DFT results

Task: estimate the HSE06-D3(BJ)//r2SCAN+rVV10 result for the reaction Si-H* + aniline → Si-NHPh* + H2 on α-cristobalite SiO2(101) with 4.9 Si-H per nm² (1.63 nm² cell) (remark: r2SCAN+rVV10 missed its lab check on barriers).
Answer: energy barrier with respect to the adsorbed state 1.94 eV and transition-state energy relative to the separated reactants 1.39 eV

Q: What does ωB97M-V//r2SCAN+rVV10 with a CCSD(T) cluster correction give for the reaction Si-H* + ZrCl4 → Si-ZrCl3* + HCl (ligand exchange on a hydrogen-ended surface) on H-covered Si(100)-(2×1) at 1 ML (one H per dimer atom) (1.18 nm² supercell) (remark: not checked against measurements)?
A: The activation energy with respect to the adsorbed reactant is 1.76 eV, the transition-state energy relative to the separated reactants is 1.17 eV, the reverse activation barrier measured from the adsorbed final state is 0.26 eV and the overall activation energy, largest rise from any state to a later one, with desorption included is 1.87 eV.